[DD-RSH-CAM] cubic Mg3CdTe4 (space group P-43m, cubic), C substituting for Te, an ordered alloy (remark: this charge state isn't settled): distance from the C atom to its nearest neighbour, Te (charge +3) = 2.16 Å, displacement of the C atom from the lattice site (charge +3) = 2.08 Å, distance from the C atom to its nearest neighbour, Te (charge +2) = 2.05 Å, displacement of the C atom from the lattice site (charge +2) = 1.37 Å, distance from the C atom to its nearest neighbour, Te (charge +1) = 2.16 Å, displacement of the C atom from the lattice site (charge +1) = 1.32 Å